First-principles data

We ran PET-OMat-S (machine-learned potential) on monoclinic Mg₆W₃O₁₄N (Cm, monoclinic) (dopant pair: middle) and found that its interaction energy of the pair (negative for attraction) is -0.388 eV. When the (001) face of monoclinic Ni₃In₄ (C2/m, monoclinic) (14.7 Å thick layer) is calculated with HSE06, the calculated band gap is 0.00 eV. When orthorhombic Ag₂FeSnSeS₃ (Pmn2₁, orthorhombic) is calculated with PET-OMat-S (machine-learned potential) (remark: not the ground state), the bulk modulus is 52 GPa. When a neutral Ga interstitial in In7GaSe6S2 (P1) (32-atom cell) is calculated with r2SCAN+D3(BJ), the largest shift of a host atom is 0.290 Å. When the (111) face of cubic Ca₂Rh (Fm3̄m, cubic) (15.7 Å thick layer) is calculated with HSEsol, the calculated band gap is 0.00 eV. We ran r2SCAN on Ba incorporated on the Ca sublattice (Ba_{Ca}) in tetragonal Ca₂CoC (I4̄2d, tetragonal) (1 in every 12 substituted) and found that its substitution energy is 0.55 eV. We ran PBEsol on neutral interstitial He (Heᵢ) in hexagonal TiNi₇ (P6̄m2, hexagonal) (periodic cell with 24 atoms) and found that its density of states within about 0.4 eV of the Fermi level is 1.371 states/eV per atom, its spin polarisation near the Fermi level is -14.94 % and its largest spin moment on one atom is 0.264 μB. We ran PBEsol on a (100) slab of WCo₃ (film thickness ca. 8 Å, {0001} surface in the underlying hexagonal setting, Ir substitution at the outermost Co positions) and found that its calculated band gap is 0.00 eV. When neutral Zn on the Bi site (Zn_{Bi}) in cubic ZnGaBi (F4̄3m, cubic) (periodic cell with 24 atoms) is calculated with r2SCAN, the mean outward shift of the defect site's first shell of neighbours is -0.275 Å and the largest shift of a host atom is 0.275 Å. When Zn substituting for B in BSi2P (I-42d) (1 in 10) is calculated with vdW-DF3-opt1, the calculated gap between filled and empty levels is 0.000 eV. We ran LDA on the (001) face of cubic Ti₃Zn₂N (P4₁32, cubic) (10.1 Å thick layer) and found that its calculated band gap is 0.00 eV. When the (010) surface of YWO4 (C2/c) (16.4 Å film) is calculated with HSE06, the density of states within about 0.2 eV of the Fermi level is 0.162 states/eV per atom. We ran TM on orthorhombic ordered Cd₀.₂₅Hg₀.₇₅S₀.₅Te₀.₅ (Amm2, orthorhombic) and found that its formation energy is -0.16 eV/atom. We ran r2SCAN+D3(BJ) on the (001) surface of Y2Nb2C3 (C2/m) (10.9 Å film) and found that its density of states within about 0.2 eV of the Fermi level is 0.411 states/eV per atom. We ran MACE-MPA-0 (machine-learned potential) on Al incorporated on the Co sublattice (Al_{Co}) in α′-CoFe (1 in every 16 substituted) and found that its substitution energy is 0.17 eV. We ran HSE06 on the (110) face of monoclinic Pt₂Ni₃Al₅ (P2/m, monoclinic) (5.4 Å thick layer) and found that its work function is 4.37 eV. When a neutral C vacancy defect (Vac_{C}) (site 2 of 3) in monoclinic Zr₆C₅O (C2/m, monoclinic) (periodic cell with 36 atoms) is calculated with r2SCAN, the density of states within about 0.4 eV of the Fermi level is 0.221 states/eV per atom. We ran LDA on the (110) face of monoclinic Ca₂Bi₃ (C2/m, monoclinic) (12.0 Å thick layer) and found that its density of states within about 0.2 eV of the Fermi level is 0.519 states/eV per atom. When neutral Ge on the P site (Ge_{P}) in tetragonal AuGeP₂ (I4̄2d, tetragonal) (relative to the pure elements, supercell of 32 atoms) is calculated with r2SCAN, the formation energy is 0.23 eV. We ran r2SCAN on the (100) face of tetragonal Mn₂Ga₅ (P4/mbm, tetragonal) (8.7 Å thick layer) and found that its density of states within about 0.2 eV of the Fermi level is 0.474 states/eV per atom, its spin polarisation near the Fermi level is -19.45 % and its largest spin moment on one atom is 3.461 μB. When a neutral native Al interstitial (Alᵢ) in tetragonal Sc₂CoAl₈ (P4/mmm, tetragonal) (relative to the pure elements, supercell of 33 atoms) is calculated with PBEsol, the formation energy is 1.45 eV. When the (110) face of tetragonal ZrWO₄ (I4₁/amd, tetragonal) (5.2 Å thick layer) is calculated with PBEsol, the surface energy is 1.29 J/m2. We ran r2SCAN on cubic Ba₂NiSbO₆ (Fm3̄m, cubic) and found that its lattice constant a is 8.024 Å, its density is 7.087 g/cm³, its mean distance to the nearest neighbour is 2.166 Å and its mean distance from Ba to its 12 nearest neighbours is 2.837 Å. When rhombohedral ordered IrSbTe₀.₂₅S₀.₇₅ (R3, rhombohedral) is calculated with HSE06 (remark: doubtful), the electron effective mass is 0.62 m_e.